Calculated properties

Calculations on atomic N adsorbed on Ru/Si-terminated CsCl-type RuSi(110) precovered with 14.4 Si per nm² (surface cell area 0.97 nm²) with RPBE//rev-vdW-DF2 (remark: the same calculation in rev-vdW-DF2 missed its lab check on clean surfaces; the surface itself rearranges) yield a formation energy referenced to gas-phase NH$_3$ and H$_2$ of 0.12 eV and a change in E$_{ads}$ with respect to the pristine surface (positive = less strongly bound) of -1.12 eV.

With r²SCAN, we obtain for an O atom (bonded to 2 In and 1 Ga; 3.46 Å from the defect) at interstitial H (charge +1; as a hydroxyl; nearest metals In at 2.6 Å, Ga at 2.7 Å, In at 2.7 Å, In at 2.8 Å and In at 2.8 Å) in amorphous In-Ga-Zn-O (In:Ga:Zn = 3:1:1) (remark: not checked against measurements; a learned potential made the glass; without the cell's charged background, about 0.2 eV higher per unit of positive charge; with the core hole its sign may differ) an initial-state ΔBE(O 1s) vs. the O mean in the defect-free film of 0.11 eV and an initial-state oxygen 1s core-electron binding energy minus that of the same atom without the defect of 0.15 eV.

Calculations on the reaction GaCl3(CH3CN)2* + 3 H* (on O) → Ga vacancy holding 3 H + GaCl3(CH3CN)2(g) at a top Ga atom (originally bonded to 3 O) on bare (010) face of beta-phase Ga$_2$O$_3$ (1.37 nm² surface cell) with HSE06-D3(BJ)//r2SCAN+rVV10 (remark: not checked against measurements; a state may be metastable; the surface is metastable, as it has a lower form) yield a desorption energy of the etching product of 3.52 eV.

Calculations on C diffusion along the coincidence interface of Ru(0001) with Si-terminated 3C-SiC(111) (matched at 4:3 surface cells, rotated by 30°, SiC strained by 1.4% and 1.4%) with RPBE (remark: the same calculation in r2SCAN missed its lab check; an idealized interface) yield an E$_{seg}$ relative to the most stable bulk Ru site (negative = bound) of -0.57 eV.

Calculations on the aqueous cleavage of the Si-N bond of Si(NH2)2(OH)-NHSiH3 (a cluster model of silicon nitride) by OH⁻ (6 further explicit waters, etchant at 1 mol/L, associative path) with LC-ωPBE-D3(BJ)/SMD//B3LYP-D4 (remark: this method missed its lab check) yield a TS4 Gibbs energy ΔG referenced to the separate reactants at 25 °C (transfer of hydrogen) of 22.5 kJ mol⁻¹, a relative Gibbs energy of intermediate 4 (adduct, 25 °C, separated reactants taken as zero) of 16.0 kJ mol⁻¹, a Gibbs energy of the fifth transition state relative to the separated reactants, Si-N breaks and H transfer, 25 °C of 19.3 kJ mol⁻¹ and a ΔG of the product complex vs. separated reactants (25 °C) of -30.2 kJ mol⁻¹.

With TASK, we obtain for a near-interface oxygen interstitial in a-SiO$_2$/ML-MoS$_2$ (7.8 Å into amorphous SiO$_2$ from interface 2, bonded to 1 O + 1 Si at charge 0 and to 2 Si at charge -2) (remark: one site in one model; the same calculation in HSE06 missed its lab check) a thermodynamic charge transition level ε(0/-2) relative to the valence band maximum of monolayer MoS$_2$ of 0.81 eV.

Calculations on thermal (plasma-free) ALD of W on W(110), WCl$_5$ + B$_2$H$_6$ chemistry (doses: 10 Pa for 2 s then 100 Pa for 10 s, with 5 s purges) with a mean-field microkinetic model on optB88-vdW//rev-vdW-DF2 (worse than guessing on published processes) (remark: this model missed its lab check; self-limited growth) yield a net growth per cycle (GPC) of W at 300 °C of 10 atoms/nm² and a net growth per cycle (GPC) of W at 400 °C of 14 atoms/nm².

With HSE, we obtain for a C$_{Si}$-V$_{Si}$ pair in β-silicon nitride (ground-state structure at each charge state q) (remark: the spin is unsure; not checked against measurements) a relaxation volume ΔV$_{rel}$ of the 0 charge state of -1.5 Å³.